Simulation summary

Task: estimate the MS1 result for C4H6I2N2Zn (space group Cmcm) (at 8 GPa) (remark: doubtful).
Answer: directional harmonic mean hole mass ⟨1/m_h*⟩⁻¹ 0.582 mₑ

Q: What does rSCAN give for Hg7Ag2 intermetallic (space group P-31m)?
A: The electronic DOS in a window of about ±0.2 eV centered on the Fermi energy is 0.309 states/eV per atom.

Task: estimate the HSE result for HfWMn4 (space group P-3m1).
Answer: electronic DOS in a window of about ±0.4 eV centered on the Fermi energy 0.714 states/eV per atom

Task: estimate the vdW-DF-C09 result for VMn3Te8 (vanadium manganese telluride) (space group R-3m).
Answer: electronic DOS in a window of about ±0.4 eV centered on the Fermi energy 0.578 states/eV per atom, spin polarisation in the vicinity of the Fermi level 23.57 % and maximum site-projected spin moment 3.061 Bohr magnetons

Task: estimate the r²SCAN result for ScFeMo4 intermetallic (space group C2/m).
Answer: ⟨d_NN⟩ (Fe site, 8-fold coordination) 2.750 Å

Task: estimate the PBEsol+DMFT result for MgFe6As4 (magnesium iron arsenide) (space group P-6m2).
Answer: largest screened d-shell local moment in the paramagnetic phase 0.788 Bohr magnetons, largest instantaneous d-shell magnetic moment 1.881 Bohr magnetons and quasiparticle mass renormalisation 1.856

Q: What does PBEsol+DMFT give for Pb2TiBiSe6 (lead titanium bismuth selenide) (space group R-3) ((0001)-plane biaxial strain: -3%)?
A: The largest screened d-shell local moment in the paramagnetic phase is 0.000 Bohr magnetons, the largest instantaneous d-shell magnetic moment is 1.478 Bohr magnetons and the quasiparticle mass renormalisation is 1.009.

Q: What does r²SCAN give for B11 AgTi (space group P4/nmm) (-0.8% uniaxial deformation along [110])?
A: The mean transverse normal strain is 0.319 %.

Task: estimate the PET-MAD-S 1.6 (machine-learned potential) result for Li2CsICl2 (space group I-42m).
Answer: frequency of the lowest Γ-point optical mode (negative values denote imaginary frequencies) 35.58 cm-1

Task: estimate the HSE06+D3(BJ) result for InSbSSe2 (space group P3m1) (-1% uniaxial strain along [11-20]).
Answer: theoretical min. direct gap 0.924 eV, directional harmonic mean hole mass ⟨1/m_h*⟩⁻¹ 0.506 mₑ and median energy of optical excitations 3.720 eV

Task: estimate the LAK result for Y3CuO (yttrium copper oxide) (space group P4/mbm).
Answer: electronic DOS in a window of about ±0.2 eV centered on the Fermi energy 0.698 states/eV per atom

Task: estimate the LDA result for ordered Sc0.25Al0.75N (space group P-43m).
Answer: cell volume per atom 11 Å³/atom